Task: estimate the hybrid DFT (HSE06) result for SnPb2CGe2 (I-4m2).
Answer: DOS within ~0.2 eV of E_F 0.175 states/eV per atom